Computed values

intermetallic BaCu in R-3m was studied in HSE12 (remark: doubtful: the average over energy may be far from the value at the Fermi level itself, and can even change the other way), where its density of states within about 0.4 eV of the Fermi level equals 0.590 states/eV per atom. The Zn_In defect (site 1 of 2) in intermetallic Pd12In3Sn in P4/mmm (on 1 of 6 sublattice sites) was studied in r2SCAN+SOC, where its density of states within about 0.4 eV of the Fermi level equals 0.688 states/eV per atom.